First-principles data

| Formula | Space group | Case | Functional | Remark | Result |
|---|---|---|---|---|---|
| hexagonal Co3NiCu3Hg | P-6m2 | - | PET-OMat-S (machine-learned potential) | - | lowest optical-branch frequency at the BZ center (negative for an imaginary mode) 65.52 cm⁻¹ |
| hexagonal WMoSe2Te2 | P-6m2 | ε_biax = +2.4% in the (0001) plane, all other strains zero | DFT (LDA) | - | computed direct gap E_g,dir 0.626 eV |
| B2 MnNi | - | - | DFT-PBE | not the ground state | average DOS within approximately ±0.4 eV of the Fermi level 0.841 states/eV per atom; largest single-site spin moment (m_max) 3.426 μ_B |
| trigonal Ga3B3N4As2 | P3m1 | using the Ga3B3N4P2 cell parameters | rev-vdW-DF2 | - | average DOS within approximately ±0.4 eV of the Fermi level 0.317 states/eV per atom |
| NiO8Cl2 | - | freestanding sheet, ε_biax = +1% in plane | DFT (r2SCAN) | - | largest single-site spin moment (m_max) 1.706 μ_B |
| AsNbSe4 | - | freestanding sheet | DFT-PBE | - | enthalpy of formation -0.3 eV/atom |
| tetragonal LiZnSb | P4/nmm | - | DFT (r2SCAN) | - | atomic volume 21 Å³ per atom |
| tetragonal ordered Sc0.5In0.5N | P4/mmm | - | DFT (r2SCAN) | - | atomic volume 12 Å³ per atom |
| Ge2ScGaSe5 | P3m1 | - | rev-vdW-DF2 | - | mass density 5.307 g cm⁻³; mean distance to the closest neighbouring atom 2.676 Å; lattice parameter a 3.876 Å; unit cell dimension c 15.75 Å; mean radius of the first coordination shell around the selenium site 2.736 Å |
| SrMg2Bi2 | P-3m1 | - | DFT (LDA) | - | atomic volume 31 Å³ per atom |
| trigonal AuCuBrI | P3m1 | - | PBE+D3(BJ) | - | lattice parameter a 4.088 Å; unit cell dimension c 21.50 Å; mass density 7.479 g cm⁻³; mean distance to the closest neighbouring atom 2.707 Å |
| BiSbSTe2 | Pm | - | DFT-PBEsol | - | shortest Sb–X distance (X in the first shell) 2.589 Å; longest Sb bond length in the first coordination shell 2.732 Å |